DFT results

With HSE06 ΔSCF on r²SCAN+rVV10 geometries, we obtain for a C atom (in C3H7Cl2Si; bonded to 2 H and 2 C) of the adsorbed product of the step O-H* + Si(nPr)Cl3 → O-Si(nPr)Cl2* + HCl on α-cristobalite SiO$_2$(101) surface with 4.9 single silanol groups per nm² (coverage 0.61 per nm²) (remark: not checked against measurements; the product may have lower forms) a core-level C 1s binding-energy shift (relative to C bonded to 2 H and 2 C in gaseous Si(nPr)Cl3) of -0.60 eV. With ωB97M-V//ωB97X-D3(BJ), we obtain for the gas-phase dissociation Ta(NtBu)Cl⁺ → TaCl⁺ + NtBu (remark: not checked against measurements) a dissociation energy at 0 K of 6.40 eV. With LC-ωPBE-D3(BJ)/SMD//B3LYP-D4, we obtain for H$_3$O⁺-assisted cleavage of the B–N bond by HF in water for the B(OH)$_2$-NHSiH$_3$ cluster model of SiBN (3 further explicit waters, etchant at 1 mol/L, its parts already together, associative path) (remark: this method missed its lab check) a ΔG‡ at 25 °C (maximum rise in G from the reactants or any prior minimum) of 40.4 kJ/mol and a common logarithm of the transition-state theory (TST) rate per bond per second with 1 molar pre-associated etchant at 25 °C of 5.7. With PBE0-D3(BJ)//ωB97X-D3(BJ), we obtain for the gas-phase dissociation SiCl2(SMe) → SiCl(SMe) + Cl (remark: not checked against measurements) a bond dissociation energy at 0 K of 2.97 eV. With ωB97M-V//ωB97X-D3(BJ), we obtain for the gas-phase dissociation Cu(acac)(CO) → Cu(acac) + CO (acac: acetylacetonato) (remark: not checked against measurements) a bond dissociation energy at 0 K of 1.40 eV. With r2SCAN meta-GGA, we obtain for a H interstitial defect (H$_{\mathrm{i}}$) in Si$_2$N$_2$O (No. 36) (in the lowest form on its migration path) (remark: a rival form or path lies close; not checked against measurements) a minimum principal component of the elastic dipole tensor, charge state -1, Fermi level at the valence band maximum (positive for expansion) of 0.6 eV, a second-largest principal value of the elastic dipole tensor P$_{ij}$ at q = -1 with the Fermi level at the valence band edge (positive sign for expansion) of 4.7 eV and a maximum eigenvalue of the elastic dipole tensor P$_{ij}$ for q = -1 and E$_F$ = E$_{VBM}$ (positive = expansive) of 11.7 eV. With CCSD(T)//ωB97X-D3(BJ), we obtain for the gas-phase oxidative addition Pt(CH3)2 + SiH2Cl2 → Pt(SiH2Cl)(CH3)2Cl (remark: the same calculation in ωB97M-V missed its lab check on activation energies; its basis overbinds saddles with such heavy atoms, so the barrier is probably too low) an enthalpy change at 298 K from the separated reactants to the singlet activated complex of step 2 of 2 of -54.0 kJ/mol. Calculations on polar orthorhombic ZrO$_2$ (space group 29) with cation-site Mg at 3.12% and compensating O vacancies on 1.56% of the O sublattice ((111) film at 0% biaxial strain, one quasi-random Zr31MgO63 cell, uniform polarization reversal with oxygen crossing the cation planes, through Pbcm) with DFT (PBEsol) (remark: the same calculation in r2SCAN+rVV10 missed its lab check; real films switch at far lower fields) yield a forward intrinsic coercive field (maximum-slope estimate from the switching path) of 14.7 MV/cm and an ideal coercive field from the steepest point of the switching energy profile, backward of 14.1 MV/cm. With ωB97M-V//ωB97X-D3(BJ), we obtain for the gas-phase dissociation MoCl5(SH)⁺ (rearranged) → MoCl5⁺ + SH (remark: not checked against measurements) a dissociation energy at 0 K of 2.36 eV. With ωB97M-V//ωB97X-D3(BJ), we obtain for gaseous SnF3(OH) (name: trifluoro(hydroxo)tin) (remark: not checked against measurements) an IE_v of 13.16 eV, an AIE of 12.08 eV, an E(neutral) − E(anion) with both at the neutral equilibrium geometry of 1.05 eV, an electron affinity E(optimized neutral) − E(optimized anion) of 2.10 eV and a vertical detachment energy of the anion of 3.74 eV. With transition-state theory on rev-vdW-DF2//r²SCAN+rVV10, we obtain for the reaction Si-H* + MoCl5 → Si-Cl* + MoHCl4 (ligand's swap with surface hydrogen) on H-passivated Si(100)-(2×1), each dimer atom bonded to one H (1.18 nm² cell) (remark: not checked against measurements) a log10 k$_{ads}$→TS (k in s⁻¹) at 300 °C of 6.6 and a log10 k$_{ads}$→TS (k in s⁻¹) at 400 °C of 7.4. Calculations on Sr-doped monoclinic HfO$_2$ (P21/c) with Sr on 6.25% of cation sites and charge-compensating vacancies on 3.12% of O sites (clamped to the polar phase's (001) plane at -2% biaxial strain, in its own lowest orientation, one quasi-random Hf30Sr2O62 cell) with DFT-LDA (remark: not checked against measurements) yield a shortest lattice parameter of the pseudocubic cell of 4.881 angstrom, a b$_{pc}$ (a$_{pc}$ ≤ b$_{pc}$ ≤ c$_{pc}$) of 5.102 angstrom and a long-axis lattice parameter of the pseudocubic cell of 5.329 angstrom.